DFT results

the gas-phase dissociation PFCl⁺ → PF + Cl⁺ was studied in ωB97M-V//ωB97X-D3(BJ) (remark: not checked against measurements), where its D(0 K) equals 8.00 eV.
Within ωB97M-V//ωB97X-D3(BJ), the gas-phase dissociation Mo(PhEt)(CO)2⁻ → Mo(PhEt)(CO)⁻ + CO (PhEt: ethylbenzene) (remark: not checked against measurements) is found to have a D(0 K) of 2.29 eV.
Within ωB97M-V//ωB97X-D3(BJ), the gas-phase dissociation MoCpCl(CO)⁺ → MoCpCl + CO⁺ (remark: not checked against measurements; a ground state's spin is unsure) is found to have a D(0 K) of 8.58 eV.
the GeH₂(SH)⁺ + H dissociation pathway of isolated GeH₃(SH)⁺ was studied in ωB97M-V//ωB97X-D3(BJ) (remark: not checked against measurements), where its D(0 K) equals 1.32 eV.
Within ωB97M-V//ωB97X-D3(BJ), the gas-phase dissociation SiMe(NHMe)⁺ → Si(NHMe)⁺ + CH3 (remark: not checked against measurements) is found to have a D(0 K) of 1.85 eV.
Within ωB97M-V//ωB97X-D3(BJ), the gas-phase dissociation ZnEt(NCO)⁻ → ZnEt⁻ + NCO (remark: not checked against measurements) is found to have a D(0 K) of 4.04 eV.
Within ωB97M-V//ωB97X-D3(BJ), the gas-phase dissociation SiMe3(OH)⁺ → SiMe2(OH) + CH3⁺ (remark: not checked against measurements) is found to have a D(0 K) of 4.43 eV.
Within ωB97M-V//ωB97X-D3(BJ), the gas-phase fragmentation of IrCl⁺ to Cl⁺ and neutral Ir (remark: not checked against measurements) is found to have a D(0 K) of 7.57 eV.
the breakup of the free negative ion TiI₄⁻ into TiI₃⁻ and I fragments was studied in ωB97M-V//ωB97X-D3(BJ) (remark: not checked against measurements; unsure, as CCSD(T) disagrees), where its D(0 K) equals 2.72 eV.
Within ωB97M-V//ωB97X-D3(BJ), the fragmentation pathway [HfHF₂]⁺ → HfHF + [F]⁺ (gas phase) (remark: not checked against measurements; spin-contaminated) is found to have a D(0 K) of 16.73 eV.
the gas-phase dissociation MoCpH(CO)2⁻ → MoCpH(CO)⁻ + CO was studied in ωB97M-V//ωB97X-D3(BJ) (remark: not checked against measurements; a ground state's spin is unsure), where its D(0 K) equals 2.41 eV.
the gas-phase dissociation Hf(NMe2)(OH)2⁺ → Hf(OH)2⁺ + NMe2 was studied in ωB97M-V//ωB97X-D3(BJ) (remark: not checked against measurements), where its D(0 K) equals 4.38 eV.
Within ωB97M-V//ωB97X-D3(BJ), the fragmentation pathway [GaH₂(PH₃)]⁺ → GaH(PH₃) + [H]⁺ (gas phase) (remark: not checked against measurements) is found to have a D(0 K) of 9.40 eV.
Within ωB97M-V//ωB97X-D3(BJ), the gas-phase fragmentation of LuI⁺ to I⁺ and neutral Lu (remark: not checked against measurements; includes a large, rough spin-orbit shift; an atom's spin-orbit lowering may be too small) is found to have a D(0 K) of 7.13 eV.
the gas-phase dissociation Ru(allyl)Cl(CO)2⁻ → RuCl(CO)2 + allyl⁻ was studied in ωB97M-V//ωB97X-D3(BJ) (remark: not checked against measurements), where its D(0 K) equals 3.74 eV.
the gas-phase unimolecular decomposition of the WCl₅(C₂H₄) cation to the WCl₅ cation and neutral C₂H₄ was studied in ωB97M-V//ωB97X-D3(BJ) (remark: not checked against measurements; far from the other functionals), where its D(0 K) equals 0.57 eV.
Within ωB97M-V//ωB97X-D3(BJ), the gas-phase dissociation SiMeI3⁺ (rearranged) → SiMeI2 + I⁺ (remark: not checked against measurements) is found to have a D(0 K) of 4.34 eV.
the gas-phase dissociation of the weakly bound complex CHFBrI⁻ into CHBrI and F⁻ was studied in ωB97M-V//ωB97X-D3(BJ) (remark: not checked against measurements), where its D(0 K) equals 2.53 eV.
Within ωB97M-V//ωB97X-D3(BJ), the Se(CF₃)⁺ + H dissociation pathway of isolated SeH(CF₃)⁺ (remark: not checked against measurements) is found to have a D(0 K) of 3.26 eV.
the gas-phase dissociation HfCl2(NMe2)⁺ → HfCl(NMe2) + Cl⁺ was studied in ωB97M-V//ωB97X-D3(BJ) (remark: not checked against measurements; the spin-orbit correction may lower a closed shell slightly too much), where its D(0 K) equals 11.35 eV.
Within ωB97M-V//ωB97X-D3(BJ), the gas-phase dissociation GaMe3(NH3)⁻ (in loosely held pieces) → GaMe2(NH3) + CH3⁻ (remark: not checked against measurements; the ion is at best metastable; a dipole-bound anion wouldn't show in this basis) is found to have a D(0 K) of 2.63 eV.
Within ωB97M-V//ωB97X-D3(BJ), the gas-phase reaction MoO₂(NH₂)⁻ → MoO(NH₂) + O⁻ (remark: not checked against measurements) is found to have a D(0 K) of 6.67 eV.
Within ωB97M-V//ωB97X-D3(BJ), the gas-phase dissociation As(OEt)⁺ → As⁺ + OEt (remark: not checked against measurements; an atom's spin-orbit lowering may be too small; a structure keeps a stray imaginary mode) is found to have a D(0 K) of 4.51 eV.
the gas-phase dissociation B(CH2tBu)Cl2⁻ → B(CH2tBu)Cl + Cl⁻ was studied in ωB97M-V//ωB97X-D3(BJ) (remark: not checked against measurements), where its D(0 K) equals 1.71 eV.